DFT results

compound, space group, case, method, remark, result
cubic Laves phase CaPd2, -, "Cd incorporated on the Pd sublattice, sublattice concentration 1/16", LAK, -, mean density of states in a window of roughly ±0.4 eV centred on EF 0.450 states/eV per atom
CdB4Sn, Pmmm, "Li substituting for Cd, 1 in 4", PBEsol, -, mean density of states in a window of roughly ±0.4 eV centred on EF 0.253 states/eV per atom
TiCoSi, P31m, "neutral Co vacancy, 27-atom cell", PBEsol, -, mean density of states in a window of roughly ±0.4 eV centred on EF 0.713 states/eV per atom
hexagonal Al3 C3 In1, P-6m2, "neutral Al-on-In antisite, 28-atom supercell", r2SCAN, -, mean density of states in a window of roughly ±0.4 eV centred on EF 0.174 states/eV per atom
monoclinic Se3 Te1 Ti1 Zr1, Pm, "Sn incorporated on the Ti sublattice, sublattice concentration 1/4", rev-vdW-DF2, -, mean density of states in a window of roughly ±0.4 eV centred on EF 0.341 states/eV per atom
orthorhombic ordered LaGe0.5Si0.5, Amm2, -, PBE, -, mean density of states in a window of roughly ±0.4 eV centred on EF 0.822 states/eV per atom
monoclinic ordered Hf0.6Zr0.4N, C2/m, "neutral missing Zr atom, 30-atom supercell", PBEsol, -, mean density of states in a window of roughly ±0.4 eV centred on EF 0.259 states/eV per atom
CuNiSn8, C222, -, PBE, -, mean density of states in a window of roughly ±0.4 eV centred on EF 0.410 states/eV per atom
Nb3S4, P63/m, -, r2SCAN, -, mean density of states in a window of roughly ±0.4 eV centred on EF 0.415 states/eV per atom
tetragonal Al4 Cu1 Rh1, I422, "Zn incorporated on the Al sublattice, sublattice concentration 1/16", PBEsol, -, mean density of states in a window of roughly ±0.4 eV centred on EF 0.420 states/eV per atom
NbWC, P4/nmm, "Zr substituting for Nb, 1 in 8", PBEsol, -, mean density of states in a window of roughly ±0.4 eV centred on EF 0.450 states/eV per atom
trigonal C1 Hf1 Mo1, P3m1, -, RPBE, -, mean density of states in a window of roughly ±0.4 eV centred on EF 0.603 states/eV per atom
orthorhombic Cu1 O2 Sr1, Cmcm, "neutral Li in an interstitial position, 32-atom supercell", PBEsol, -, mean density of states in a window of roughly ±0.4 eV centred on EF 0.199 states/eV per atom
Fe2CoNi, P4/mmm, "Au substituting for Co, 12.5% Au", PBEsol, -, mean density of states in a window of roughly ±0.4 eV centred on EF 1.021 states/eV per atom; spin polarization near EF -30.20 %; total magnetic moment per cell 55.85 μ_B; max. atomic spin moment ms 2.555 μ_B
NiCu9, P-6m2, -, LDA, -, mean density of states in a window of roughly ±0.4 eV centred on EF 0.451 states/eV per atom; max. atomic spin moment ms 0.013 μ_B
"monoclinic silver(II,III) oxide", P2_1/c, -, PBEsol, doubtful, mean density of states in a window of roughly ±0.4 eV centred on EF 0.411 states/eV per atom